Calculated properties

At the LC-ωPBE-D3(BJ)/SMD//B3LYP-D4 level, the combined attack of HF(aq) and H3O⁺(aq) that cleaves the Si–N bond in silicon nitride modeled as the cluster Si(NH2)3-NHSiH3 (3 further explicit waters, etchant at 1 mol/L, its parts already together, an alternative to the lowest path found, associative path) (remark: this method missed its lab check; ωB97M-V's Si-N barriers are far below those from measured etch rates) shows a largest free energy barrier at 25 °C measured from the reactants or any preceding minimum of 68.2 kJ mol⁻¹.
According to PBE0-D3(BJ)/SMD//B3LYP-D4, aq. HO2⁻ oxidation of Ge(SiH3)(OH)2-SiH3 (Ge-Si bond, cluster model for SiGe) (2 further explicit waters, etchant at 1 mol/L, multistep oxidation) (remark: this method missed its lab check; another path, with a much lower barrier, may be taken instead; ωB97M-V's barriers for Ge and SiGe are far above those from measured etch rates) has a largest free energy barrier at 25 °C measured from the reactants or any preceding minimum of 37.4 kJ mol⁻¹ and a log10 k (Eyring, per bond, k in s⁻¹, 25 °C, 1 M etchant) of 6.2.
At the ωB97M-V/SMD//B3LYP-D4 level, the aqueous cleavage of the Sn-O bond of Sn(OH)3-OGa(OH)2(H2O) (a cluster model of an oxide of In, Ga, Zn or Sn, such as IGZO or ITO) by acid hydrolysis with H3O⁺ (3 further explicit waters, etchant at 1 mol/L, hydrolysis) (remark: this method missed its lab check; the metal has fewer neighbors than in many solids, so may react far more easily than its film; the metal may hold too few waters; ωB97M-V's barriers on metals are below measured ones; forms with a further bridge, which can be much lower, were left out) shows a largest free energy barrier at 25 °C measured from the reactants or any preceding minimum of 43.5 kJ mol⁻¹ and a log10 k (Eyring, per bond, k in s⁻¹, 25 °C, 1 M etchant) of 5.2.
At the LC-ωPBE-D3(BJ)/SMD//B3LYP-D4 level, the Ge-Ge bond-breaking attack of HF2⁻(aq) on the Ge(GeH3)3-GeH3 cluster model of germanium (3 further explicit waters, etchant at 1 mol/L, direct path with no adduct) (remark: this method missed its lab check; ωB97M-V's barriers for Ge and SiGe are far above those from measured etch rates) shows a largest free energy barrier at 25 °C measured from the reactants or any preceding minimum of 190.0 kJ mol⁻¹ and a log10 k (Eyring, per bond, k in s⁻¹, 25 °C, 1 M etchant) of -20.5.